Q: What does r2SCAN+D4 give for I substituting for Te in Sb3Te2 [R-3m] (1 in 26)?
A: The ΔE_sub is -0.74 eV.

Task: estimate the HSE06 result for the (001) facet of YAP (YAlO3) (film thickness 5.2 Å).
Answer: average nearest-neighbor distance 1.885 Å, height difference between the highest and lowest nuclei in the film 4.407 Å and min. internuclear distance 1.782 Å

Task: estimate the SevenNet-l3i5 (machine-learned potential) result for Pt3AuZn4 [P4/mmm].
Answer: elastic constant C44 24.57 GPa, Hill-averaged Poisson ratio 0.417, longitudinal wave velocity of the polycrystalline aggregate 3.732 km/s, transverse sound velocity v_t of the polycrystalline aggregate 1.410 km/s and elastic-constant Debye temperature T_D 192.8 K

Q: What does r2SCAN give for NaLa2FeO6 [R-3]?
A: The max. atomic spin moment m_s is 2.492 Bohr magnetons.

Task: estimate the r2SCAN result for the Ru_Co defect (13-fold site) in Ti5Co4Pd [P4/mmm] (1 in every 16 substituted).
Answer: density of states within about 0.4 eV of the Fermi energy 0.785 states/eV per atom, degree of spin polarisation around E_F 35.99 % and max. atomic spin moment m_s 1.472 Bohr magnetons

Task: estimate the r2SCAN result for the Al_Si defect in MgNiSi [I4/mmm] (1 in every 10 substituted).
Answer: density of states within about 0.4 eV of the Fermi energy 0.492 states/eV per atom

Q: What does HSE06 give for YMn2PN(100) [Cmcm] (film thickness 5.4 Å)?
A: The computed bandgap is 0.00 eV.

Q: What does DD-RSH-CAM give for the S_O defect (4-fold site) in Rb2Li2ThO4 [C2/m] (1 in every 16 substituted)?
A: The computed widest gap in the density of states around E_F is 6.333 eV and the computed HOMO-LUMO gap is 6.333 eV.

Q: What does HSE06 give for Ti4SnC2Se(11-20) [P-6m2] (film thickness 6.4 Å)?
A: The work function φ is 3.73 eV.

Q: What does r2SCAN give for the Hf_Ti defect (14-fold site) in Ti2Pt2Cu2InAl [P-4m2] (1 in every 8 substituted)?
A: The a-axis lattice constant is 4.362 Å, the cell length c is 6.389 Å, the average bond length at the dopant site (14 nearest neighbors) is 2.959 Å and the ΔV_atom/V_atom is 0.984 %.

Q: What does DD-r2SCANH give for the C_O defect in α-cristobalite SiO2 [P41212] (with 3.12% carbon)?
A: The computed widest gap in the density of states around E_F is 7.570 eV, the computed HOMO-LUMO gap is 7.570 eV, the net spin magnetization integrated over the cell is 2 Bohr magnetons and the max. atomic spin moment m_s is 0.883 Bohr magnetons.
Experimentally, undoped SiO2 (amorphous, fused silica) has a band gap of 9.0 eV (298 K).

Q: What does LDA give for the In_Ga defect in Ba3Ga2Al3 [P63/mmc] (1 in every 8 substituted)?
A: The density of states within about 0.4 eV of the Fermi energy is 0.493 states/eV per atom.